Ag2AuPt (space group C2/m, No. 12) by EAM (force field) → wavenumber of the lowest-lying optical phonon at the Brillouin zone centre (negative if imaginary) 64.92 cm-1